Simulation summary

With HSE06, we obtain for NbGd3O7(010) surface in P-1, No. 2 (half a layer of O termination above 2 O, O, Gd2Nb2, O, 2 O, 2 O and 2 O, from the bulk band edges) an electron affinity of 3.02 eV.